Simulation summary

DFT-PBEsol run on corundum-type V2O3 (space group R-3c), +2.4% uniaxial strain along [0001] (remark: doubtful) finished: energy relative to the unstrained cell = 4.723 meV/atom, uniaxial stress, positive in tension = 6.836 GPa
r2SCAN+D3(BJ) run on TlAlPAs (space group P-4m2) finished: energy of formation = -0.24 eV/atom
r2SCAN+D3(BJ)-ATM run on Cu1 K1 S1 (space group Cmcm) (remark: without LO-TO splitting) finished: top optical phonon = 424 cm-1
DFT-r2SCAN run on In1 Mg3 Zn2 (space group P4/mmm) finished: density = 4.586 g/cm³, mean distance to the nearest neighbour = 2.889 Å, lattice constant a = 3.192 Å, lattice constant c = 11.32 Å, mean distance from the Zn site to its 13 nearest neighbours = 2.987 Å